Simulation summary

In<sub>Mg</sub> in Mg<sub>2</sub>In<sub>2</sub>Se<sub>5</sub> (space group P-3m1) was studied in r2SCAN+rVV10 with HSE06 band edges, where its (+/0) level relative to the valence band maximum equals 1.43 eV and its (+/0) level's depth below the conduction band minimum equals 0.01 eV.
AuNpO<sub>2</sub>(TeO<sub>3</sub>)<sub>2</sub> (space group C2/m) was studied in r2SCAN+rVV10, where its exfoliation energy equals 48.0 meV/Å^2, its E<sub>exfoliation</sub> equals 137 meV/atom, its monolayer ionization potential equals 4.65 eV and its depth of the monolayer conduction band minimum below the vacuum level equals 4.56 eV.
The (11-1) surface of CsSbO2 (space group C2/c) (ending in O over Sb, from the bulk band edges) was studied in r2SCAN, where its E<sub>vac</sub> − E<sub>VBM</sub> equals 4.90 eV.
The (110) surface plane of RuRh<sub>4</sub>Al<sub>5</sub> (space group P4/mmm) (RuRh<sub>4</sub>Al<sub>5</sub>-terminated, with RuRh<sub>4</sub>Al<sub>5</sub> beneath) was studied in r2SCAN, where its azimuthally averaged tensile surface stress equals 3.1 N/m.
The (11-21) surface plane of dichromium phosphide (Cr<sub>2</sub>P) (space group P-62m) (terminated by 2 P, with 2 Cr beneath) was studied in r2SCAN, where its E<sub>vac</sub> − E<sub>F</sub> equals 4.54 eV.
Va<sub>S</sub><sup>0</sup> in silver thioarsenate (Ag<sub>3</sub>AsS<sub>4</sub>) (space group I-42m) (S-rich limit) was studied in r2SCAN, where its formation energy equals 0.65 eV.
Cl<sub>O</sub> in AuAsO<sub>4</sub> (space group C2/c) (Wyckoff site 8f, x = 0.02, y = 0.23, z = 0.07) was studied in r2SCAN with HSE06 band edges (remark: further charges may be stable), where its emission FWHM at 300 K for hole capture in charge state 0 equals 0.57 eV.
The (0001) surface plane of TlPrTe<sub>2</sub> (space group R-3m) (terminated by half a layer of Tl, with Te beneath, from the bulk band edges) was studied in r2SCAN+rVV10 (remark: 4f levels left out), where its electron affinity (EA) equals 2.93 eV.